With rev-vdW-DF2, we obtain for atomic H adsorbate on Si-terminated tetragonal WSi2(112) with a preadsorbed H density of 7.2 per nm² (1.24 nm² of surface per periodic cell) (remark: this method missed its lab check on clean surfaces; the layer rearranges into a higher form than its reference, and a lower one may exist) a H2(g)-referenced formation energy of -0.35 eV and a shift in adsorption energy vs. the clean surface (positive if weaker) of 0.22 eV. Calculations on a P-for-Si substitution paired with a N monovacancy in beta-silicon nitride (P63/m, no. 176) (nitrogen site having 3 silicon neighbours, mean distance 1.74 Å, excess of spin-up over spin-down worth 0 μB at charge 0 and 1 μB at charge -1) with HSE (remark: one charge is never the lowest (negative U); such values missed their lab check) yield a lattice relaxation energy in charge state 0, starting from the relaxed structure of charge state -1 of 1.11 eV, a Huang-Rhys parameter for charge state 0, from the relaxed geometry of charge state -1 of 20, a ħΩ (charge 0, 0/-1 configuration coordinate) of 50 meV, a lattice relaxation energy in charge state -1, starting from the relaxed structure of charge state 0 of 1.00 eV, a Huang-Rhys parameter for charge state -1, from the relaxed geometry of charge state 0 of 18 and a ħΩ (charge -1, 0/-1 configuration coordinate) of 49 meV. Calculations on a Zn atom (with a share of the trapped electrons; neighbours O at 1.99, 2.03 and 2.13 Å; nearest metal Zn at 2.67 Å; 1.44 Å from the defect) at an O vacancy (charge 0; the missing O was bonded to 4 Zn; nearest metals Zn at 1.4 Å, Zn at 1.6 Å, Zn at 1.7 Å, Zn at 2.3 Å and Zn at 3.1 Å) in amorphous In-Zn oxide (In:Zn = 1:2) with r2SCAN ΔSCF (remark: not checked against measurements; a learned potential made the glass) yield a zinc 2p core-level binding energy minus its mean value in the film without defects of 0.12 eV. With DD-PBE0 on HSE06 geometries, we obtain for Ni on Ti's site in anatase TiO2 (I41/amd) (charge +1, spin 1/2, about Cs symmetry, nucleus: Ti with 6 O at 1.93 to 1.98 Å, 5.55 Å from the atom with the most spin) (remark: hardly checked against measurements for such a metal; a lower, rearranged state exists) a ⁴⁷Ti isotropic hyperfine coupling constant of 0.53 MHz and an axial component of the ⁴⁷Ti hyperfine tensor, (A∥ − a_iso)/2 of 0.11 MHz. Calculations on titanium impurity at the CSL Σ9 (114)[1-10] symmetric tilt boundary in fcc iridium (solute on the Ir site 2.9 Å away from the interface plane, boundary area of 1.25 nm² per solute atom) with r²SCAN (remark: this method missed its lab check) yield a dopant or impurity segregation energy, bulk Ir substitutional site as zero (negative if trapped) of 0.00 eV. With DD-r2SCAN, we obtain for Fe on Sn's site in rutile SnO2 (P42/mnm) (in its lowest form at each charge) (remark: the supercell may bias an open shell's anisotropy; not checked against measurements) a strain derivative of the defect formation energy, dE_f/dε, for biaxial tension in the (001) plane, q = -1, EF at the VBM of 11 meV/% and a strain derivative of the defect formation energy under uniaxial tension along [100], charge state -1, Fermi level at the VBM of 2 meV/%. Calculations on a loss peak (mostly the C-C stretch of CH bonded to two C and Ru) in the infrared difference spectrum (after less before, reacting groups only, field normal to the surface, 20 cm-1 line width) of the step O-H* + O-Ru(EtCp)* → (O)2Ru* + EtCpH (earlier: Ru(EtCp)(dmpd) binds at O-H and loses dmpd as Hdmpd; dmpd = 2,4-dimethylpentadienyl) on amorphous SiO2 with 4.1 OH per nm² (1.5 nm² cell) with r2SCAN+rVV10 (remark: not checked against measurements; one small patch, and a learned potential made the glass; the product may have lower forms) yield an IIR lost per cell (one line of equal height) of 1.8 km/mol. With rev-vdW-DF2, we obtain for the band of the C-O stretch of O bonded to C and two Mo (the higher in wavenumber of 2 such; one mode per cell) at the reacting site after the step W(CO)6 → W(CO)5* + CO* on Mo(110) (clean) (cell covering 1.1 square nanometres) (remark: not checked against measurements; the product may have lower forms) an absolute IR intensity A per cell (E-field perpendicular to the surface) of 13 km/mol. Calculations on a Si atom (bonded to 3 H and N, and to 2 Co of the surface) of intact adsorbed trisilylamine on Co(0001) (clean surface) (coverage 1.19 × 10¹⁴ cm⁻²) with r2SCAN ΔSCF on r2SCAN+rVV10 geometries (remark: not checked against measurements; at best metastable, as a reacted form is lower) yield a vacuum-referenced Si 2p3/2 BE shift (adsorbate-free substrate's work function added) from the gas-phase SiH3(NSi2H6) value for Si with bonds to 3 H and N of -1.67 eV, an initial-state part of the Si 2p3/2 shift (relative to Si bonded to 3 H and N in gaseous SiH3(NSi2H6), after adding the adsorbate-free surface's work function) of 1.34 eV and a final-state (screening) part of the Si 2p3/2 shift (relative to Si bonded to 3 H and N in gaseous SiH3(NSi2H6), after adding the adsorbate-free surface's work function) of -3.01 eV. Calculations on the reaction CHCHCCHCHC* → CHCHCCH* + CHC* on Rh(100) with rev-vdW-DF2 (remark: not checked against measurements) yield a ΔE of reaction with adsorbates at infinite separation of -0.14 eV. With PBEsol on HSE06 geometries, we obtain for a Si-for-La substitution paired with a La monovacancy in A-type lanthanum oxide (charge -1, spin 1/2, about C1 symmetry, nucleus: La with 7 O at 2.35 to 2.67 Å, 2.49 Å from the atom with the most spin, mean of 2 alike) (remark: this charge is never the stable one) a Voronoi spin population of the atom of -0.006 electrons. With optB86b-vdW on r2SCAN geometries, we obtain for solute Cu atoms in tantalum nitride (P-62m, no. 189) (Δμi ≤ 0 and vacancy E_f ≥ 0 as the only bounds on the rich limits, no limits from other compounds) (remark: not checked against measurements; may not be converged with the cell's size; this route is in doubt) a Q_int (equilibrium, Ta-rich, from the most stable site) of 5.60 eV and a Q_int (equilibrium, N-rich, from the most stable site) of 8.29 eV. Calculations on a Pd-for-Ga substitution in gallium arsenide (charge -1, spin 1, about C3v symmetry, nucleus: Ga with 4 As at 2.42 to 2.46 Å, 4.09 Å from the atom with the most spin, mean of 3 alike) with HSE (remark: the ground state is unsure; sensitive to the k-mesh) yield a Voronoi spin population of the atom of 0.004 electrons, a Ns↑ − Ns↓ in the atom's PAW sphere of -0.002 electrons, an atomic p spin population ρp (PAW sphere) of -0.003 electrons and an atomic d spin population ρd (PAW sphere) of 0.004 electrons. With optB88-vdW//rev-vdW-DF2, we obtain for the reaction H2* → 2 H* on Al/Co-terminated CoAl(110) precovered with 7.7 CH3 per nm² (0.91 nm² cell) (remark: not checked against measurements; it may split as it lands) a ΔE of reaction with adsorbates at infinite separation of -0.75 eV. Calculations on one impact of a neutral 25 eV Cl atom on Si(100)-(2×1), with one F on each dimer atom (incident along the normal, aimed at a point 0.1 Å from the highest Si atom, on a line that passes 0.59 Å from F 1.5 Å above the top and 0.10 Å from Si at the top, slab at 0 K, depths below the host's highest atom, negative above it) with r2SCAN molecular dynamics (remark: one trajectory, not a mean) yield an instantaneous slab kinetic energy (t = 0.8 fs) of 0.00 eV, an instantaneous slab kinetic energy (t = 6.2 fs) of 0.00 eV, an instantaneous slab kinetic energy (t = 11.6 fs) of 0.01 eV, an instantaneous slab kinetic energy (t = 17.3 fs) of 0.66 eV, an instantaneous slab kinetic energy (t = 21 fs) of 3.51 eV and an instantaneous slab kinetic energy (t = 25.3 fs) of 10.36 eV. Calculations on a Ta interstitial in ordered In0.5Al0.5P (P-4m2, no. 115) (best-case growth conditions for incorporation, μ_Ta = -1.29 eV with the elemental standard state as zero) with r2SCAN with HSE06 band edges (remark: a lower state may be missing; an unsure finite-size correction; not checked against measurements) yield a formation energy at the VBM for charge state +5 of 2.23 eV, a formation energy at the VBM for charge state +4 of 2.21 eV and a formation energy at the VBM for charge state +3 of 2.55 eV.